With r2SCAN, we obtain for YAM (YAM) a net spin moment of 0.00 Bohr magnetons per atom.
Calculations on Li₂CaMg₂GeTe₂ in R3̄m, No. 166 with r2SCAN+rVV10 yield a net spin moment of 0.00 Bohr magnetons per atom.
With r2SCAN, we obtain for CsSc₄RuS₄ in R3̄m, No. 166 (remark: the magnetic order is undecided) a net spin moment of 0.04 Bohr magnetons per atom.
With r2SCAN, we obtain for Hf₂O₃Se in P2₁/c, No. 14 a net spin moment of 0.00 Bohr magnetons per atom.
Calculations on Tm2V2O7 in P21 with r2SCAN+U (remark: 4f moments left out; the magnetic order is undecided) yield a net spin moment of 0.09 Bohr magnetons per atom.
Calculations on CsCl-type ruthenium aluminide with r2SCAN+rVV10 yield a net spin moment of 0.00 Bohr magnetons per atom.
Calculations on BaNiO2 in P3121 with r2SCAN+U yield a net spin moment of 0.50 Bohr magnetons per atom.
Calculations on Ti6Ru7Be in R-3 with r2SCAN yield a net spin moment of 0.00 Bohr magnetons per atom.
With r2SCAN, we obtain for copper gallium oxide in Pna2₁, No. 33 a net spin moment of 0.00 Bohr magnetons per atom.
Calculations on Cd2BeO3 in Cmc21 with r2SCAN yield a net spin moment of 0.00 Bohr magnetons per atom.
Calculations on TcGaAl in P3₂12, No. 153 with r2SCAN+rVV10 yield a net spin moment of 0.00 Bohr magnetons per atom.
With r2SCAN+rVV10, we obtain for OsIr₂ in Cmcm, No. 63 a net spin moment of 0.00 Bohr magnetons per atom.
With PBEsol, we obtain for GeSiB₅ in C2, No. 5 a net spin moment of 0.00 Bohr magnetons per atom.
With r2SCAN, we obtain for Ba₆Ti₄Nb₄O₁₉ in Amm2, No. 38 a net spin moment of 0.00 Bohr magnetons per atom.
Calculations on ZrNbCoNiSi₂ in Pmn2₁, No. 31 with r2SCAN yield a net spin moment of 0.00 Bohr magnetons per atom.
With r2SCAN, we obtain for Sr₃Mg₃Al₈ in Immm, No. 71 a net spin moment of 0.00 Bohr magnetons per atom.
Calculations on TiFeB6 in Pmn21 with r2SCAN yield a net spin moment of 0.00 Bohr magnetons per atom.
With r2SCAN, we obtain for Pd₅Te in C2/m, No. 12 a net spin moment of 0.00 Bohr magnetons per atom.
With HSE06, we obtain for CsNbTeO₆ in Ima2, No. 46 a net spin moment of 0.00 Bohr magnetons per atom.
Calculations on Sr₁₅Co₂Sc₂Ti₆O₃₅ in P1, No. 1 with r2SCAN (remark: the magnetic order is undecided) yield a net spin moment of 0.07 Bohr magnetons per atom.
Calculations on MgNiCu₂Sb₂ in I2₁2₁2₁, No. 24 with r2SCAN+rVV10 yield a net spin moment of 0.00 Bohr magnetons per atom.
Calculations on Li₄Pb₁₂SiO₁₆ in I4̄3m, No. 217 with r2SCAN yield a net spin moment of 0.00 Bohr magnetons per atom.
Calculations on tungsten(VI) oxide in I4̄2d, No. 122 with HSE06 yield a net spin moment of 0.00 Bohr magnetons per atom.
With r2SCAN+rVV10, we obtain for PtTe in P4/nmm a net spin moment of 0.00 Bohr magnetons per atom.
Calculations on RuOF₂ in Cmmm, No. 65 with r2SCAN yield a net spin moment of 0.00 Bohr magnetons per atom.
With r2SCAN, we obtain for Li2Al2W3TeO16 in Cmm2 a net spin moment of 0.00 Bohr magnetons per atom.
Calculations on LiNi₅O₆ in C2/m, No. 12 with r2SCAN yield a net spin moment of 0.00 Bohr magnetons per atom.
With r2SCAN, we obtain for Zr₅Si₆Se₄ in P4/n, No. 85 a net spin moment of 0.00 Bohr magnetons per atom.
With r2SCANh, we obtain for Ag₇MnHfV₇F₄₈ in C2/m, No. 12 (remark: the magnetic order is undecided) a net spin moment of 0.08 Bohr magnetons per atom.
Calculations on Mn₂AlN₃ in Cm, No. 8 with r2SCAN+rVV10 yield a net spin moment of 0.00 Bohr magnetons per atom.
With r2SCAN, we obtain for LaRhSi2 in Cmcm a net spin moment of 0.00 Bohr magnetons per atom.
With r2SCAN, we obtain for Li₂CdSiSe₄ in I4̄2m, No. 121 a net spin moment of 0.00 Bohr magnetons per atom.